{"compound": "Ti₂Ni₂Zn₃ intermetallic", "space_group": "R3̄m, #166", "system": "(0001)-oriented surface, film thickness 12.4 Å", "method": "r²SCAN+rVV10", "work function [eV]": 4.5}
{"compound": "CoCu intermetallic", "space_group": "P4/nmm, #129", "system": "(100)-oriented surface, film thickness 3.6 Å", "method": "PBEsol", "work function [eV]": 4.9}